Calculated properties

Calculations on the gas-phase DEA reaction SnHI + e⁻ → SnI + H⁻ with PBE0-D3(BJ)//ωB97X-D3(BJ) (remark: not checked against measurements) yield a thermochemical threshold at 0 K of 1.79 eV. Calculations on the O-loss channel forming OsO2F2⁻ in DEA to gaseous OsO3F2 with B2GP-PLYP-D3(BJ)//ωB97X-D3(BJ) (remark: not checked against measurements) yield a thermochemical threshold at 0 K of 1.08 eV. Calculations on the gas-phase dissociative electron attachment e⁻ + HfCl3(OPh) → HfCl2(OPh)⁻ + Cl with r2SCAN-D4//ωB97X-D3(BJ) (remark: not checked against measurements) yield a thermochemical threshold at 0 K of 4.28 eV. Calculations on the gas-phase dissociative ionization e⁻ + SnCl2(OMe2) → SnCl2 + Me2O⁺ + 2 e⁻ with PBE0-D3(BJ)//ωB97X-D3(BJ) (remark: not checked against measurements) yield a thermochemical threshold at 0 K of 10.29 eV. With r2SCAN-D4//ωB97X-D3(BJ), we obtain for the appearance of Cl⁺ from gaseous AlCl2(NC4H8) under electron impact (co-products: AlCl(NC4H8) + 2 e⁻) (ligand: pyrrolidino) (remark: not checked against measurements) a thermochemical threshold at 0 K of 18.03 eV. Calculations on the gas-phase dissociative electron attachment e⁻ + SiH(NsBu2) → Si(NsBu2) + H⁻ with B2GP-PLYP-D3(BJ)//ωB97X-D3(BJ) (remark: not checked against measurements) yield a thermochemical threshold at 0 K of 2.66 eV. With r2SCAN-D4//ωB97X-D3(BJ), we obtain for the gas-phase ion-pair formation e⁻ + Rh(EtCp)(cod) → Rh(cod)⁺ + EtCp⁻ + e⁻ (cod: 1,5-cyclooctadiene) (remark: not checked against measurements) a thermochemical threshold at 0 K of 8.20 eV. With PBE0-D3(BJ)//ωB97X-D3(BJ), we obtain for the gas-phase DEA channel SnF4(NH3) + e⁻ → SnF3(NH3)⁻ (as loosely bound fragments) + F (remark: not checked against measurements) a thermochemical threshold at 0 K of 1.19 eV.